Calculated properties

DFT-r2SCAN run on Hf2TaMoNb2 in Imma finished: mean interatomic distance between molybdenum and its 13 nearest neighbouring atoms = 3.026 Å